First-principles data

alpha-quartz silica in P3$_{2}$21, H at an interstitial site paired with an O vacancy, charge 0, spin 1/2, about C1 symmetry, nucleus: Si with 3 O at 1.62 to 1.64 Å, with the most spin
functional: DD-PBE0 on HSE06 geometries
remark: this charge is never the stable one
∫(ρ↑ − ρ↓) dV over the atom's Voronoi cell: 0.638 electrons

monoclinic hafnium oxide, O vacancy paired with Ti incorporated on the Hf sublattice, charge 0, spin 1, on the O site with 3 Hf at a mean 2.08 Å, about C1 symmetry, nucleus: Ti with 6 O at 2.04 to 2.26 Å, part of the defect and with the most spin
functional: DD-PBE0 on HSE06 geometries
∫(ρ↑ − ρ↓) dV over the atom's Voronoi cell: 1.276 electrons

diamond cubic silicon, H at an interstitial site paired with substitutional Ag, charge -1, spin 1/2, about Cs symmetry, nucleus: Si with 4 Si at 2.35 to 2.36 Å, 3.8 Å from the atom with the most spin, mean of 2 alike, the lower in axial coupling's size of 2 such
functional: PBEsol on HSE06 geometries
remark: not fully relaxed
∫(ρ↑ − ρ↓) dV over the atom's Voronoi cell: 0.015 electrons

beta-silicon nitride in P6$_{3}$/m, H at an interstitial site paired with P incorporated on the Si sublattice, charge -1, spin 1/2, about C1 symmetry, nucleus: Si with 4 N at 1.74 to 1.75 Å, 3.0 Å from the atom with the most spin
functional: PBEsol on HSE06 geometries
remark: this charge is never the stable one
∫(ρ↑ − ρ↓) dV over the atom's Voronoi cell: 0.009 electrons

4H-silicon carbide in P6$_{3}$mc, N at an interstitial site paired with As incorporated on the Si sublattice, 4H polytype, charge +1, spin 1/2, on the quasi-cubic site of Si, about C1 symmetry, nucleus: C with 3 Si at 1.87 to 1.92 Å and 1 As at 1.89 Å, 2.84 Å from the atom with the most spin
functional: r²SCAN on HSE06 geometries
∫(ρ↑ − ρ↓) dV over the atom's Voronoi cell: 0.027 electrons